First-principles data

compound  space group  theory  result
Hf4Co3Cu  Pmm2  r²SCAN  enthalpy of formation -0.26 eV per atom
Ba3SrSb2O9  P-3m1  r²SCAN  calculated smallest valence-to-conduction band separation at the same k-point 1.98 eV; calculated fundamental gap including spin–orbit effects 1.82 eV
HfTiCSe  P6_3mc  r²SCAN  stiffness coefficient c11 308 GPa; stiffness coefficient c12 90.8 GPa; stiffness coefficient c13 93.4 GPa; stiffness coefficient c33 330 GPa; stiffness coefficient c44 135 GPa
Pd2Pt3Cu2  C2/m  r²SCAN  energy width ΔE of the hyperbolic window 0.00 eV; absorptive part ε_2 of the interband dielectric function averaged from 800 to 2500 nm 65
Li4(OH)3I  P21/m  r²SCAN  electron effective mass m* parallel to the reciprocal axis a* 0.41 m_0; effective electron mass in the b direction 0.53 m_0; electron effective mass m_e* along the c direction 0.56 m_0
GdRuO4  C2/c  r2SCAN shifted to the HSE06 gap  refractive index in the long-wavelength limit 2.51; ε_∞ 6.28; index of refraction n for 589 nm light 2.77; birefringence in the long-wavelength limit 0.331; double refraction for 589 nm light 0.512; direct absorption edge (α = 1 μm⁻¹) 2.27 eV
Ba2ZnSbO6  R-3m  r²SCAN  effective mass of electrons 7.10 m_0
HfTiPd4Zn2  P4/mmm  r²SCAN  V/N 15.4 Å³/atom